thermal ALD of Ru on Ru(10-15) from Ru(C6H6)(chd), then NH3, doses: 10 Pa for 2 s then 100 Pa for 10 s, with 5 s purges, chd: 1,3-cyclohexadiene | a mean-field microkinetic model on RPBE//rev-vdW-DF2 (worse than guessing on published processes) (remark: this model missed its lab check; every site acts as a step edge in the model; the precursor already loosens a ligand as it lands; the model has no sink for the precursor's carbon, so any that stays limits growth; no sign that the precursor is stable; the window has gaps; near this end, growth that counts as self-limited may still rise with the dose) | maximum deposition temperature within the ALD window, scanned from 50 to 400 °C 400 °C
thermal ALD of rhodium on (211)-oriented rhodium by sequential exposure to (C5H5)Rh(cod) and NH3, doses: 10 Pa for 2 s then 100 Pa for 10 s, with 5 s purges, cod: 1,5-cyclooctadiene | a mean-field microkinetic model on rev-vdW-DF2 (worse than guessing on published processes) (remark: this model missed its lab check; every site acts as a step edge in the model; the precursor already loosens a ligand as it lands; the model has no sink for the precursor's carbon, so any that stays limits growth; no sign that the precursor is stable; rests on which adsorbates are assumed to crowd each other; the precursor may go on decomposing, so the real window may end far lower; the film may be impure) | maximum deposition temperature within the ALD window, scanned from 50 to 400 °C 400 °C
Ir grown on Ir(211) by thermal ALD from alternating exposures to (MeCp)Ir(cod) and O3, doses: 10 Pa for 2 s then 100 Pa for 10 s, with 5 s purges, cod: 1,5-cyclooctadiene | a mean-field microkinetic model on optB88-vdW//rev-vdW-DF2 (worse than guessing on published processes) (remark: this model missed its lab check; every site acts as a step edge in the model; the precursor already loosens a ligand as it lands; the model has no sink for the precursor's carbon, so any that stays limits growth; no sign that the precursor is stable; saturation is unsure, as dense layers rebuild the surface; near this end, the outcome rests on a by-product's vapour pressure, which is very unsure; near this end, etching may be this functional's error) | maximum deposition temperature within the ALD window, scanned from 50 to 400 °C 375 °C